Computed values

At the PBEsol+DMFT level, a substitutional Zr impurity at the Hf site (ZrHf) in Hf$_2$NiAl$_3$ in R$\bar{3}$m, no. 166 (1 in 8) shows a largest screened d-shell local moment in the paramagnetic phase of 0.082 μ_B and a largest instantaneous d-shell magnetic moment of 1.023 μ_B.
At the PBEsol+DMFT level, TaMnCo$_2$ in Fm$\bar{3}$m, no. 225 shows a largest screened d-shell local moment in the paramagnetic phase of 3.532 μ_B and a largest instantaneous d-shell magnetic moment of 3.695 μ_B.
According to PBEsol+DMFT, CoFe in R-3m has a largest screened d-shell local moment in the paramagnetic phase of 2.295 μ_B and a largest instantaneous d-shell magnetic moment of 2.607 μ_B.
At the PBEsol+DMFT level, Fe$_4$NiPt$_5$Cu$_2$ in I4/mmm, no. 139 shows a largest screened d-shell local moment in the paramagnetic phase of 2.536 μ_B and a largest instantaneous d-shell magnetic moment of 2.781 μ_B.
According to PBEsol+DMFT, a substitutional B impurity at the C site (BC) in Cs$_2$MgFeC$_6$N$_6$ in Fm$\bar{3}$m, no. 225 (1 in 12) has a largest screened d-shell local moment in the paramagnetic phase of 0.955 μ_B and a largest instantaneous d-shell magnetic moment of 1.642 μ_B.
At the PBEsol+DMFT level, Os substituting for Fe (site 3 of 6) in Fe15GaAl4 in P4/mmm (6.67% Os) shows a largest screened d-shell local moment in the paramagnetic phase of 1.902 μ_B and a largest instantaneous d-shell magnetic moment of 2.382 μ_B.
According to PBEsol+DMFT, Ba2MnWO6 in I4/mmm (remark: not the ground state) has a largest screened d-shell local moment in the paramagnetic phase of 4.770 μ_B and a largest instantaneous d-shell magnetic moment of 4.793 μ_B.
According to PBEsol+DMFT, Zr$_2$CoPt$_3$Si$_4$ in P$\bar{4}$m2, no. 115 has a largest screened d-shell local moment in the paramagnetic phase of 0.280 μ_B and a largest instantaneous d-shell magnetic moment of 1.387 μ_B.
At the PBEsol+DMFT level, VCl$_2$I in Amm2, no. 38 shows a largest screened d-shell local moment in the paramagnetic phase of 1.986 μ_B and a largest instantaneous d-shell magnetic moment of 2.316 μ_B.
According to PBEsol+DMFT, Mn$_3$Fe in I4/mmm, no. 139 has a largest screened d-shell local moment in the paramagnetic phase of 0.695 μ_B, a largest instantaneous d-shell magnetic moment of 2.157 μ_B and a quasiparticle mass renormalisation of 1.862.
At the PBEsol+DMFT level, a neutral Nb-on-Pt antisite (NbPt) in NbCo$_2$Pt in P4/mmm, no. 123 (32-atom cell) shows a largest screened d-shell local moment in the paramagnetic phase of 0.276 μ_B and a largest instantaneous d-shell magnetic moment of 1.726 μ_B.
According to PBEsol+DMFT, Rh$_3$NiGa$_2$ in P4/mmm, no. 123 has a largest screened d-shell local moment in the paramagnetic phase of 0.678 μ_B, a largest instantaneous d-shell magnetic moment of 1.197 μ_B and a quasiparticle mass renormalisation of 1.942.